{"compound": "TiNbSi4C6", "space_group": "Pmm2", "method": "r2SCAN meta-GGA", "remark": "without LO-TO splitting", "top zone-centre optical mode [cm-1]": 868}